At the r2SCAN level, monoclinic GaAlNP (Cm) shows a length of lattice vector a of 13.12 Å, a lattice constant b of 3.494 Å and a c of 8.229 Å. According to PBEsol, the point defect Hᵢ⁰ in rhombohedral Ca₄ZnSn₂ (R-3m) (28-atom supercell, referenced to the pure elements) has a defect formation energy of 0.2 eV. According to optB86b-vdW, Cs2TaClBr5 (I4mm) has a mean density of states in a window of roughly ±0.4 eV centred on E_F of 0.795 states/eV per atom. According to r2SCAN, the point defect Al_B in tetragonal YMn₂B₂ (I4/mmm) (site fraction 1/10) has a length of lattice vector a of 3.647 Å, a c of 10.03 Å, an avg. dopant–NN distance (4 neighbors) of 2.386 Å and a relative change in mean atomic volume of 3.855 %. According to r2SCAN, monoclinic TaNb₂WMo₄ (P2/m) has a mean density of states in a window of roughly ±0.4 eV centred on E_F of 0.551 states/eV per atom, a modulus of rigidity (Hill average) of 96.32 GPa, an E_Hill of 255.4 GPa, an energy of mixing ΔE_mix (reference states: TaNb₃Mo₄ and TaW₃Mo₄, both in space group P2/m) of -10.84 meV atom⁻¹, a Poisson's ratio (Voigt–Reuss–Hill average) of 0.326 and a longitudinal wave velocity of the polycrystalline aggregate of 5.622 km s⁻¹. At the HSE06 level, La2NiTiO6 (P21/c) (remark: doubtful: two programs disagree under PBEsol) shows a theoretical energy gap of 4.3 eV. At the SevenNet-0+D3(BJ) (machine-learned potential) level, the tetragonal InBN₂(110) surface (I-42d) (film 7.9 angstroms in thickness) shows a surface energy of 1.0 J m⁻². At the HSE06 level, the point defect Fe_V in monoclinic Y₂VO₅ (C2/c) (site fraction 1/4) shows a theoretical largest eigenvalue gap in the neighborhood of the Fermi level of 2.310 eV, a theoretical HOMO-LUMO gap of 2.310 eV, a net spin magnetization integrated over the cell of 7 Bohr magnetons and a maximum spin magnetic moment on a single atom of 3.915 Bohr magnetons. At the HSE06 level, the orthorhombic Nb₂CuSi₂(100) surface (Immm) (film 7.3 angstroms in thickness) shows a workfunction of 4.3 eV. In experiments on Fe3Al (Fm-3m), the Young's modulus is 141 GPa. At the PET-OMat-S (machine-learned potential) level, orthorhombic Fe₃Al (Immm) shows a modulus of rigidity (Hill average) of 47.60 GPa, an E_Hill of 127.2 GPa, an elastic stiffness constant C11 of 256.9 GPa, an elastic stiffness constant C12 of 7.83 GPa, an elastic stiffness constant C13 of 124.9 GPa and an elastic stiffness constant C33 of 139.8 GPa. At the r2SCAN level, cubic ScPtAgZn (F-43m) shows a mean density of states in a window of roughly ±0.2 eV centred on E_F of 0.473 states/eV per atom and an average v_F of 6.830 10⁵ m/s. At the r2SCAN level, a (010) film of YPt₂In (slab thickness of about 9 Å, indexed in the ordered cell, In atoms nearest the surface replaced with Cd) shows a mean density of states in a window of roughly ±0.2 eV centred on E_F of 0.511 states/eV per atom. According to SevenNet-0 (machine-learned potential), CsCo2P2 (I4/mmm) has an atomic volume of 20 Å³/atom. At the r2SCAN level, the orthorhombic GaAlNAs(110) surface (Pmn2₁) (film 12.6 angstroms in thickness) shows a theoretical energy gap of 0.5 eV. At the PBEsol level, monoclinic InGa₆P₃NSb₃ (Cm) shows an atomic volume of 22 Å³/atom. According to SCAN, Ti3MoNi4Si4 (Pm) has a mean density of states in a window of roughly ±0.4 eV centred on E_F of 0.590 states/eV per atom. At the PBEsol level, cubic Sc₄Ir₇Ge₆ (Im-3m) shows a mean density of states in a window of roughly ±0.4 eV centred on E_F of 0.402 states/eV per atom. At the PET-OMat-S (machine-learned potential) level, the point defect Va_Mn⁰ (site 1 of 3) in rhombohedral V₂Mn₃CoSi₂ (R3m) (32-atom supercell, referenced to the pure elements) shows a defect formation energy of 1.9 eV. According to PBEsol, the rhombohedral RbBS₂(10-10) surface (R-3c) (film 7.6 angstroms in thickness) has a theoretical E_g^dir of 2.714 eV. According to PET-MAD-S 1.6 (machine-learned potential), tetragonal BaLaS₂F (P4/nmm) has an atomic volume of 26 Å³/atom. At the r2SCAN+SOC level, the point defect v_W⁰ in trigonal WMo₅N₃ (P3m1) (36-atom supercell, referenced to the pure elements) (remark: doubtful: it includes the strain energy of another functional's geometry) shows a defect formation energy of 1.7 eV. At the MACE-MPA-0 (machine-learned potential) level, the tetragonal Y₅Ru₄Ni(101) surface (P4/mmm) (film 6.6 angstroms in thickness) shows a surface energy of 1.6 J m⁻². According to PET-OMAD-S (machine-learned potential), a neutral C interstitial in YCu4Ga8 (C2/m) (26-atom cell, from the pure elements) has a defect formation energy of 2.0 eV. At the PBEsol level, the cubic IrPTe(001) surface (P2₁3) (film 9.0 angstroms in thickness) shows a surface energy of 1.3 J m⁻². At the r2SCAN+D3(BJ)-ATM level, the point defect Ru_Cu in tetragonal Cu₂ZnSnSe₄ (I-42m) (site fraction 1/8) (remark: doubtful: it includes the strain energy of another functional's geometry) shows a ΔE_sub of 2.0 eV. According to PBEsol, the monoclinic Ag₃O₄(010) surface (P2₁/c) (film 9.2 angstroms in thickness) has a surface energy of 1.1 J m⁻². According to PBEsol, La2CuZnSi2 (P-6m2) has a mean density of states in a window of roughly ±0.2 eV centred on E_F of 0.889 states/eV per atom, a modulus of rigidity (Hill average) of 46.09 GPa, an E_Hill of 117.0 GPa, an elastic stiffness constant C11 of 161.1 GPa, an elastic stiffness constant C12 of 50.49 GPa and an elastic stiffness constant C13 of 61.23 GPa. At the r2SCAN level, the point defect v_Y⁰ (16-fold site) in monoclinic Y₃Cu₇Zn₂ (C2/m) (36-atom supercell, referenced to the pure elements) shows a defect formation energy of 1.5 eV. According to r2SCAN+SOC, the point defect v_Mo⁰ (site 5 of 8) in monoclinic Mo₈P₅ (Pm) (molybdenum-rich, 26 atoms/cell) (remark: doubtful: it includes the strain energy of another functional's geometry) has a defect formation energy of 1.3 eV. According to r2SCAN, Pb2HfZr5O14 (Pm) has an atomic volume of 15 Å³/atom. According to PBEsol, the orthorhombic ordered Ga₀.₆Al₀.₄P₀.₆Sb₀.₄(100) surface (Imm2) (film 6.1 angstroms in thickness) has a theoretical energy gap of 0.2 eV. At the r2SCAN+D3(BJ) level, Mg substituting for Cu in SrCu4As2 (P42/mnm) (1 in 16) shows a ΔE_sub of -0.6 eV.